1. Zr2InC MAX phase, -3% uniaxial deformation along [0001]: DFT (PBEsol) volume 17.6 Å³ per atom
2. MgLa2CrO6 (space group P-1): r2SCAN meta-GGA net magnetic moment 0.20 μB per atom
3. SbB3N4 (space group No. 44): GFN1-xTB (tight binding) (remark: without LO-TO splitting) highest zone-center phonon frequency 1600 cm⁻¹
4. NaPd3 (space group No. 139), +1% biaxial strain parallel to (001): DFT (PBEsol) volume 15.5 Å³ per atom